## rhombohedral As2PdPt2 [R-3m, no. 166]
MS1 results
calculated energy band gap: 0.00 eV